Simulation summary

## Ge2N8Si3Zr in Pm, point defect V(N)⁰ (site 7 of 8), supercell size: 42 atoms, reference: pure elements
LDA results
remark: doubtful: it includes the strain energy of another functional's geometry
formation energy: 3.87 eV

## MoW3S8 in Imm2, neutral W vacancy (site 1 of 2), 24-atom cell, from the pure elements
PBE+D3(BJ) results
formation energy: 6.67 eV

## ordered Hf0.5Ti0.5Si2 in Amm2, point defect V(Si)⁰ (next to 2 Hf, 6 Si and 2 Ti), biaxially strained by -2.4% in the (010) plane (ordered-cell indices), supercell of 30 atoms, chemical potentials of the pure elements
PET-MAD-S 1.6 (machine-learned potential) results
formation energy: 1.42 eV

## zirconium monophosphide (ZrP) in Fm-3m, point defect V(Zr)⁰, supercell of 32 atoms, under phosphorus-rich conditions
SCAN results
remark: doubtful: it includes the strain energy of another functional's geometry
formation energy: 0.06 eV

## AgIn2Li2 in R3m, point defect Li(In)⁰ (next to 4 Ag, 3 In and 7 Li), supercell size: 35 atoms, reference: pure elements
GGA-PBE results
formation energy: -0.36 eV

## CHfN2Ti2 in P-3m1, point defect V(C)⁰, supercell size: 24 atoms, reference: pure elements
GGA-PBEsol results
formation energy: 1.24 eV

## Al3PAs2 in P3m1, neutral P-on-As antisite (site 1 of 2), 54-atom cell, from the pure elements
revPBE+D3 results
remark: doubtful: it includes the strain energy of another functional's geometry
formation energy: -0.30 eV

## Al3As2BP2 in P3m1, point defect V(As)⁰ (next to 1 Al and 3 B), supercell size: 32 atoms, reference: pure elements
AM05 results
remark: doubtful: it includes the strain energy of another functional's geometry
formation energy: 2.18 eV

## BrClLiNa in R3m, point defect V(Li)⁰, supercell size: 28 atoms, reference: pure elements
MACE-MPA-0 (machine-learned potential) results
formation energy: 3.57 eV

## CoNiSi4 in P4/mmm, point defect Ni(Si)⁰, supercell size: 24 atoms, reference: pure elements
r²SCAN results
remark: doubtful: it includes the strain energy of another functional's geometry
formation energy: 1.16 eV

## MoS7SeW3 in P3m1, point defect Se(i)⁰, supercell size: 48 atoms, reference: pure elements
optB88-vdW results
remark: doubtful: it includes the strain energy of another functional's geometry
formation energy: 3.81 eV

## ordered Sc2S1.5Se1.5, point defect V(S)⁰ (3-fold site) in a sheet, supercell size: 20 atoms, reference: pure elements
PET-OMat-S (machine-learned potential) results
formation energy: 3.45 eV

## L10 PdPt, point defect Pt(Pd)⁰, supercell of 32 atoms, under palladium-rich conditions
r²SCAN results
remark: doubtful: it includes the strain energy of another functional's geometry
formation energy: 0.08 eV

## N3VW2 in R32, point defect v(V)⁰, supercell size: 24 atoms, reference: pure elements
LDA results
formation energy: 0.71 eV

## CuFeMn2O6 in R3, point defect V(O)⁰ (3-fold site), supercell size: 40 atoms, reference: pure elements
GGA-PBEsol results
formation energy: 3.62 eV

## AsGa3P2 in P-4m2, point defect V(Ga)⁰ (site 3 of 4), supercell size: 24 atoms, reference: pure elements
GGA-PBEsol results
formation energy: 4.27 eV

## K3TaNb2O9 in Amm2, neutral K vacancy (site 1 of 2), 30-atom cell, from the pure elements
r²SCAN results
remark: doubtful: it includes the strain energy of another functional's geometry
formation energy: 5.04 eV

## ordered Cd0.5Zn0.5O in P4/mmm, point defect V(Cd)⁰, supercell size: 32 atoms, reference: pure elements
LDA results
remark: doubtful: it includes the strain energy of another functional's geometry
formation energy: 3.56 eV

## GePd6Si2 in P31m, point defect V(Si)⁰, supercell size: 27 atoms, reference: pure elements
PET-MAD-S 1.6 (machine-learned potential) results
formation energy: 1.38 eV

## NiRuSi in Pm, point defect V(Ni)⁰ (site 3 of 4), supercell size: 24 atoms, reference: pure elements
GGA-PBEsol results
formation energy: 1.46 eV

## ordered Ge0.5Si2.5N4 in R-3m, point defect N(i)⁰, supercell size: 28 atoms, reference: pure elements
PET-OMat-S (machine-learned potential) results
formation energy: 5.20 eV

## Ge2Si in C2/m, point defect V(Ge)⁰ (next to 3 Ge and 1 Si), +0.5% biaxial strain in the (001) plane (cubic {311}), 36-atom supercell, Ge-rich conditions
GGA-PBEsol results
remark: doubtful
formation energy: 2.58 eV

## wurtzite aluminum arsenide, point defect V(Al)⁰, supercell of 72 atoms, under aluminum-rich conditions
GGA-PBE results
remark: doubtful: it includes the strain energy of another functional's geometry
formation energy: 3.67 eV

## CaP2Zn2 in P-1, point defect V(Zn)⁰, (10-10) biaxial strain ε = +1.5%, 30-atom cell, relative to the pure elements
GGA-PBEsol results
formation energy: 2.17 eV